First-principles data

Task: estimate the r2SCAN result for a Zn atom (bonded to 4 O; 3.53 Å from the defect) at an O vacancy holding two H (charge 0; as two H on metals; the missing O was bonded to 2 In and 2 Zn; nearest metals Zn at 1.9 Å, In at 2.2 Å, In at 2.5 Å, Zn at 2.7 Å and Zn at 3.6 Å) in a-InZnO (In:Zn = 1:5) (remark: such values missed their lab check; a learned potential made the glass).
Answer: ⁶⁷Zn NMR quadrupolar coupling parameter C_Q 12.1 MHz and asymmetry parameter of the nuclear quadrupole interaction 0.49

Q: What does LAK on r2SCAN geometries give for a Zn atom (bonded to 4 O; 2.73 Å from the defect) at interstitial H (charge -1; as a hydroxyl; nearest metals Ga at 2.4 Å, Zn at 2.5 Å, Zn at 2.7 Å, Ga at 3.2 Å and Ga at 3.2 Å) in amorphous Ga-Zn oxide (Ga:Zn = 2:1) (remark: such values missed their lab check; a learned potential made the glass; metals trap two of the electrons)?
A: The ⁶⁷Zn NMR quadrupolar coupling parameter C_Q is 7.8 MHz.